| formula | space group | method | density ρ [g/cm³] | signed distance to the hull of all other phases (positive above) [meV per atom] | cohesive energy [eV per atom] |
|---|---|---|---|---|---|
| Li₂BaF₄ | No. 97 | r²SCAN | 3.78 | 118 | 4.74 |